When the vacancy-nitrogen pair (V_{C}–N_{C}) in 4H-silicon carbide (C h site and C k site, spin polarization 0 μB at q=+3, 1 μB at q=+2, metastable atomic arrangement at q=+2) is calculated with HISS (remark: the pair isn't bound at some charges), the ΔQ in the one-dimensional configuration coordinate diagram (+3/+2) is 1.78 amu^½ Å and the maximum ionic displacement between the +3 and +2 charge states is 0.23 Å.